formula & system & functional & remark & result \\
\hline
oxygen vacancy (V_O) close to the interface between amorphous La$_{2}$O$_{3}$ and amorphous HfO$_{2}$ & 5.7 Å into the amorphous La2O3 from interface 1, at a site bonded to 4 La & TASK & one site in one model; the glass itself may hold the carrier; includes a wider rearrangement of the stack; not converged with the cell's size; the same calculation in HSE06 missed its lab check & -1/-2 trap level above the valence band edge of amorphous La$_{2}$O$_{3}$ 4.34 eV \\
interstitial H near the a-La$_{2}$O$_{3}$/a-SiO$_{2}$ interface & 1.6 Å into the amorphous La2O3 from interface 1, bonded to 1 La + 1 O at charge +1, bonded to 3 La at charge -1 & TASK & one site in one model; not converged with the cell's size; its depth differs with its charge; the same calculation in HSE06 missed its lab check & +1/-1 trap level above the valence band edge of amorphous La$_{2}$O$_{3}$ 2.81 eV \\